Calculated properties

Compound	Symmetry	Case	Method	Remark	Result
GaCuLi₆	P6̄m2, no. 187	-	DFT-LDA	-	formation energy -0.07 eV per atom
Sn₂Zn₂Eu	P4/nmm, no. 129	-	PBE+U	-	maximum site-projected spin moment 6.750 Bohr magnetons
AgTa	P4/nmm, no. 129	[110], [001] shear strain component = +1.5%	optB88-vdW	-	DOS within ~0.2 eV of E_F 0.786 states/eV per atom; Fermi-surface average of v_F 4.256 10⁵ m/s; strain energy per atom 1.041 meV atom⁻¹; tangential stress 1.208 GPa
PbGeSi	P3m1	-	rev-vdW-DF2	-	DOS within ~0.4 eV of E_F 0.206 states/eV per atom
AuRbSe	Cmcm, no. 63	[001], [010] shear strain component = +3%	PET-OMAD-S (machine-learned potential)	-	strain energy per atom 1.068 meV atom⁻¹; tangential stress 0.370 GPa
W2SSe3	-	sheet, +3% uniaxial strain in its plane, at right angles to a shortest lattice vector, other dimensions held	DFT (PBEsol)	doubtful	valence band maximum below the vacuum level 5.11 eV
Ni₂PtMn₉	P4/mmm, no. 123	-	DFT (PBEsol)	not the ground state; doubtful	formation energy -0.01 eV per atom
Sr3Hf2TaO9	P-3m1	-	SevenNet-0 (machine-learned potential)	without LO-TO splitting	highest Γ-point phonon frequency 712 cm^-1